Task: estimate the r2SCAN, from the elastic constants result for BiScO4 (space group Cmmm).
Answer: v_L (polycrystal) 6.30 km/s, shear-wave speed in the polycrystal 3.41 km/s and Debye temperature θ_D calculated from elastic constants 469 K

Q: What does r2SCAN+rVV10, from the elastic constants give for Ti2CF2 MXene?
A: The v_L (polycrystal) is 6.04 km/s, the shear-wave speed in the polycrystal is 3.52 km/s and the Debye temperature θ_D calculated from elastic constants is 487 K.

Q: What does r2SCAN, from the elastic constants give for DyScOS2 (space group P4/nmm, tetragonal)?
A: The v_L (polycrystal) is 5.30 km/s, the shear-wave speed in the polycrystal is 2.85 km/s and the Debye temperature θ_D calculated from elastic constants is 349 K.

Task: estimate the r2SCAN, from the elastic constants result for YZnPS (space group P3m1, trigonal).
Answer: v_L (polycrystal) 5.71 km/s, shear-wave speed in the polycrystal 3.21 km/s and Debye temperature θ_D calculated from elastic constants 379 K

Task: estimate the r2SCAN+rVV10, from the elastic constants result for NbS2Cl2 (space group Cmce, orthorhombic).
Answer: v_L (polycrystal) 3.80 km/s, shear-wave speed in the polycrystal 2.04 km/s and Debye temperature θ_D calculated from elastic constants 195 K

Task: estimate the r2SCAN, from the elastic constants result for CoPS (space group Pmn2_1, orthorhombic).
Answer: v_L (polycrystal) 8.08 km/s, shear-wave speed in the polycrystal 5.03 km/s and Debye temperature θ_D calculated from elastic constants 689 K

Task: estimate the r2SCAN, from the elastic constants result for Ba7Sr (space group Im-3m, cubic).
Answer: v_L (polycrystal) 2.22 km/s, shear-wave speed in the polycrystal 1.33 km/s and Debye temperature θ_D calculated from elastic constants 107 K

Q: What does r2SCAN+rVV10, from the elastic constants give for NaAgO2 (space group Pnma)?
A: The v_L (polycrystal) is 4.60 km/s, the shear-wave speed in the polycrystal is 2.49 km/s and the Debye temperature θ_D calculated from elastic constants is 342 K.

Q: What does r2SCAN+rVV10, from the elastic constants give for Li2HgPb (space group Fm-3m, cubic)?
A: The v_L (polycrystal) is 2.62 km/s, the shear-wave speed in the polycrystal is 1.35 km/s and the Debye temperature θ_D calculated from elastic constants is 160 K.

Q: What does r2SCAN, from the elastic constants give for TiSnO4 (space group Cmm2)?
A: The v_L (polycrystal) is 7.62 km/s, the shear-wave speed in the polycrystal is 4.24 km/s and the Debye temperature θ_D calculated from elastic constants is 613 K.

Task: estimate the r2SCAN, from the elastic constants result for DyWB4 (space group Pbam).
Answer: v_L (polycrystal) 7.07 km/s, shear-wave speed in the polycrystal 4.52 km/s and Debye temperature θ_D calculated from elastic constants 673 K

Task: estimate the r2SCAN, from the elastic constants result for LiCu2VS4 (space group Fmm2).
Answer: v_L (polycrystal) 3.88 km/s, shear-wave speed in the polycrystal 2.15 km/s and Debye temperature θ_D calculated from elastic constants 234 K

Q: What does r2SCAN+rVV10, from the elastic constants give for Ca3Mg2Cu2As4 (space group P-3m1, trigonal)?
A: The v_L (polycrystal) is 5.44 km/s, the shear-wave speed in the polycrystal is 3.29 km/s and the Debye temperature θ_D calculated from elastic constants is 391 K.

Q: What does r2SCAN+rVV10, from the elastic constants give for Cs2NiSb2 (space group Cmcm, orthorhombic)?
A: The v_L (polycrystal) is 2.48 km/s, the shear-wave speed in the polycrystal is 1.36 km/s and the Debye temperature θ_D calculated from elastic constants is 135 K.

Task: estimate the r2SCAN+rVV10, from the elastic constants result for SrTh2N2F4 (space group I4/mmm, tetragonal).
Answer: v_L (polycrystal) 5.00 km/s, shear-wave speed in the polycrystal 2.70 km/s and Debye temperature θ_D calculated from elastic constants 353 K

Q: What does r2SCAN, from the elastic constants give for Rb4UO5 (space group I4, tetragonal)?
A: The v_L (polycrystal) is 2.82 km/s, the shear-wave speed in the polycrystal is 1.61 km/s and the Debye temperature θ_D calculated from elastic constants is 189 K.